Formula & Space group & Functional & Result \\
\hline
Cu12AuGa3 & P4/mmm & DFT (r2SCAN) & average Bader volume of Cu 11.8 Å³; average Bader volume of Au 18.0 Å³; average Bader volume of Ga 12.8 Å³ \\
Y$_6$Mg$_2$C & C2/m & DFT (r2SCAN) & average Bader volume of Y 23.6 Å³; average Bader volume of Mg 40.2 Å³; average Bader volume of C 20.8 Å³ \\
Na$_3$Li$_3$MgI$_8$ & R$\bar{3}$m & r²SCAN+rVV10 & average Bader volume of Na 9.9 Å³; average Bader volume of Li 4.3 Å³; average Bader volume of Mg 6.7 Å³; average Bader volume of I 51.6 Å³ \\
Zn12Bi & I4/mmm & DFT (r2SCAN) & average Bader volume of Zn 15.0 Å³; average Bader volume of Bi 26.2 Å³ \\
Mg2Pd4AuTe & #166 & DFT (r2SCAN) & average Bader volume of Mg 5.7 Å³; average Bader volume of Pd 20.0 Å³; average Bader volume of Au 21.0 Å³; average Bader volume of Te 21.5 Å³ \\
LiMoSb2O8 & Cmmm & r²SCAN+U & average Bader volume of Li 3.1 Å³; average Bader volume of Mo 9.3 Å³; average Bader volume of Sb 9.1 Å³; average Bader volume of O 13.1 Å³ \\
Y$_3$Rh$_7$Ge$_4$ & C2/m & DFT (r2SCAN) & average Bader volume of Y 14.1 Å³; average Bader volume of Rh 18.7 Å³; average Bader volume of Ge 15.5 Å³ \\
YSc$_2$Pt$_9$ & P4/mmm & DFT (r2SCAN) & average Bader volume of Y 12.0 Å³; average Bader volume of Sc 9.1 Å³; average Bader volume of Pt 18.3 Å³ \\
Ca$_6$Pt$_2$O & P2$_1$/c & DFT (r2SCAN) & average Bader volume of Ca 16.8 Å³; average Bader volume of Pt 55.0 Å³; average Bader volume of O 16.9 Å³ \\
LuIn$_2$Sn & P4/mmm & DFT (r2SCAN) & average Bader volume of Lu 16.9 Å³; average Bader volume of In 25.6 Å³; average Bader volume of Sn 29.0 Å³ \\
Hf$_2$Pd$_3$Zn$_2$ & C2/m & DFT (r2SCAN) & average Bader volume of Hf 13.8 Å³; average Bader volume of Pd 20.0 Å³; average Bader volume of Zn 14.9 Å³ \\
Ca$_6$In$_2$NSe & Fm$\bar{3}$m & r²SCAN+rVV10 & average Bader volume of Ca 16.1 Å³; average Bader volume of In 63.0 Å³; average Bader volume of N 20.2 Å³; average Bader volume of Se 35.7 Å³ \\
NbV$_2$Ga & P4/mmm & DFT (r2SCAN) & average Bader volume of Nb 17.6 Å³; average Bader volume of V 12.9 Å³; average Bader volume of Ga 17.9 Å³ \\
Ti2VAu & Ama2 & DFT (r2SCAN) & average Bader volume of Ti 11.8 Å³; average Bader volume of V 14.2 Å³; average Bader volume of Au 26.0 Å³ \\
C$_4$H$_4$Br$_2$CuN$_8$O$_6$ & P2$_1$/c & r²SCAN+rVV10 & average Bader volume of Cu 9.1 Å³; average Bader volume of C 8.3 Å³; average Bader volume of O 15.9 Å³; average Bader volume of N 12.2 Å³; average Bader volume of H 4.6 Å³; average Bader volume of Br 14.5 Å³ \\
ordered Mg$_{0.5}$Zn$_{1.5}$Pd & C2/m & DFT (r2SCAN) & average Bader volume of Mg 5.5 Å³; average Bader volume of Pd 20.9 Å³; average Bader volume of Zn 13.5 Å³ \\
Ca$_2$ZnAl & Fm$\bar{3}$m & DFT (r2SCAN) & average Bader volume of Ca 15.3 Å³; average Bader volume of Zn 31.5 Å³; average Bader volume of Al 38.8 Å³ \\
Ta$_2$RhAu & P4/mmm & DFT (r2SCAN) & average Bader volume of Ta 14.3 Å³; average Bader volume of Rh 17.2 Å³; average Bader volume of Au 19.9 Å³ \\
MgAg6Ga5 & C2/m & DFT (r2SCAN) & average Bader volume of Mg 6.2 Å³; average Bader volume of Ag 18.8 Å³; average Bader volume of Ga 17.2 Å³ \\
Ni$_5$Ga$_2$Sb & I4/mmm & DFT (r2SCAN) & average Bader volume of Ni 11.6 Å³; average Bader volume of Ga 11.7 Å³; average Bader volume of Sb 16.9 Å³ \\
Rb4Ce3PrS8 & #166 & r²SCAN+rVV10 & average Bader volume of Rb 28.2 Å³; average Bader volume of Ce 20.8 Å³; average Bader volume of Pr 20.2 Å³; average Bader volume of S 34.8 Å³ \\
C5H6S4 & C2/c & r²SCAN+rVV10 & average Bader volume of C 10.1 Å³; average Bader volume of H 6.0 Å³; average Bader volume of S 26.2 Å³ \\
CsK$_2$PbCl$_5$ & Immm & r²SCAN+rVV10 & average Bader volume of Cs 42.9 Å³; average Bader volume of K 22.4 Å³; average Bader volume of Pb 22.3 Å³; average Bader volume of Cl 37.2 Å³ \\
Na$_2$Li$_2$TcO$_4$ & C2/m & DFT (r2SCAN) & average Bader volume of Na 8.8 Å³; average Bader volume of Li 2.9 Å³; average Bader volume of Tc 11.1 Å³; average Bader volume of O 16.5 Å³ \\